Computed values

r2SCAN+rVV10 gives ScTl3O3 in #11 a density ρ of 9.10 g/cm³, an E_compound − E_competing phases of 14 meV atom⁻¹ and a cohesion energy of 4.65 eV/atom.